DFT results

DFT-r2SCAN predicts that intermetallic Mg2PtGa (space group F-43m) has a density of 8.11 g/cm³, an energy above competing phases of 177 meV/atom, a cohesive energy of 3.52 eV/atom and a states at Fermi level of 0.25 per eV per atom.
RPBE gives ZrZnGa22As24 (space group Imm2) an adsorption energy of H by RPBE of 0.24 eV.